DFT results

Compound, Symmetry, System, Functional, Remark, Result
CuAsO4, I41md, "(110) facet, 6.7 Å slab", HSE06, -, calculated smallest direct gap 1.616 eV
NiCo2S4, Fd-3m, "S_Ni^×, 28-atom supercell", PBEsol, -, density of states within about 0.4 eV of the Fermi level 0.563 states/eV per atom
ZnCdMnNbO6, P1, -, MACE-MPA-0 (machine-learned potential), -, bulk modulus 131 GPa
Ca2LaAu2, -, "thin film exposing the (101) face, thickness ≈ 8 Å, indices referred to the ordered cell", rMS-RPBEl, -, calculated band gap 0.00 eV
WTi2VO8, Cmmm, "(100) facet, 9.8 Å slab", r2SCAN, not the ground state, electron affinity 4.98 eV
V12AuSi3, Pmmm, "Fe_V (site 4 of 5), 1 of 24 replaced", r2SCAN, -, lattice constant a 4.704 Å; lattice constant b 4.704 Å; lattice constant c 9.413 Å; mean distance from the doped site to its 14 nearest neighbours 2.719 Å; change in volume per atom -0.952 %
Pt4Ag2Se7S, C2, dopants far apart, optB86b-vdW, -, density of states within about 0.4 eV of the Fermi level 0.455 states/eV per atom
AuCu2Zn, P4/mmm, -, LDA, -, density of states within about 0.4 eV of the Fermi level 0.297 states/eV per atom
Mg3SnSe4, I-42m, -, PBEsol, -, volume 28.7 Å³ per atom
Sn4PtS9Se, P3m1, "Sn_S^× (site 5 of 9), 45-atom supercell", optB88-vdW, -, calculated gap between filled and empty levels 0.041 eV
AuAlSeS, Cm, -, SG4, -, bulk modulus 77 GPa
C15 NbCr2, Fd-3m, "Sn_Cr, 1 of 16 replaced", r²SCAN-L, doubtful: it includes the strain energy of another functional's geometry, substitution energy 0.45 eV
CeIr2Sn2, P4/nmm, "(100) facet, 6.6 Å slab", PBEsol, -, mean distance to the nearest neighbour 2.671 Å; distance between the film's outermost nuclei 5.007 Å; shortest distance between two atoms 2.504 Å
Cu2GeS3, Imm2, "Bi_S (next to 2 Cu and 2 Ge), 1 of 15 replaced", PBEsol, -, density of states within about 0.4 eV of the Fermi level 0.198 states/eV per atom
FeIrO4, I41md, "Ga substituting for Fe, 1 in 4", r²SCAN+rVV10, "doubtful: the cells may be in different spin or electronic states, so their differences needn't come from the stated change", net spin moment of the cell 1.875 μB
Ti4MoC5, R-3m, -, HSE06, -, bulk modulus 298 GPa
YCu4Al2, I4/mmm, "(101) facet, 4.0 Å slab", LDA, -, work function 4.84 eV
Li2Cd2PSb, R3m, "V_Li^× (4-fold site), pure-element reservoirs, 24-atom supercell", MS1, doubtful: it includes the strain energy of another functional's geometry, formation energy 1.33 eV
CsLaPbF6, P3, "Li_i^×, pure-element reservoirs, 27-atom supercell", PET-OMat-S (machine-learned potential), -, formation energy -0.25 eV
Ag4Zn4Al3GaTe12, P1, -, r2SCAN, -, mean electron effective mass 0.14 electron masses
VTaNbC3, I4mm, "(110) facet, 8.7 Å slab", r2SCAN, -, surface energy 1.49 J/m²
Ir2Rh, P-3m1, "(0001) facet, 19.8 Å slab", r²SCAN+SOC, -, surface energy 2.37 J/m²
V4Au2CN, P-3m1, "(10-10) facet, 7.6 Å slab", HSE06, -, calculated band gap 0.00 eV
Ti2Hf2MoC5, R-3m, -, PBEsol, -, density of states within about 0.4 eV of the Fermi level 0.249 states/eV per atom
W3Mo3Al2, R32, "(10-10) facet, 10.1 Å slab", LDA, -, work function 4.27 eV
La3Pt2Ge4, C2/m, "(010) facet, 8.7 Å slab", PBEsol, -, surface energy 1.28 J/m²
In3Ga2Al2As7, P1, "V_Ga^× (site 1 of 2), pure-element reservoirs, 28-atom supercell", HSE06, doubtful: it includes the strain energy of another functional's geometry, formation energy 4.45 eV
Hf2ZrSe2Te4, P3m1, "V_Te^× (site 2 of 4), pure-element reservoirs, 36-atom supercell", r2SCAN, doubtful: it includes the strain energy of another functional's geometry, formation energy 3.35 eV
Nb2NiSi2, Immm, -, PBEsol, -, density of states within about 0.4 eV of the Fermi level 0.350 states/eV per atom; shear modulus (Hill average) 134.1 GPa; Young's modulus (Hill average) 333.1 GPa; Poisson's ratio (Hill average) 0.242
beta-Li3TaO4, -, "Ru_Ta, 1 of 4 replaced", r2SCAN, "doubtful: differences from other cells or methods may come from unequal k-meshes, smearings or other settings", largest spin moment on one atom 1.682 μB
Ti2CO, I41/amd, -, HSE06, -, calculated band gap 0.00 eV
TiCrMnAl, F-43m, -, MACE-MPA-0 (machine-learned potential), -, bulk modulus 125 GPa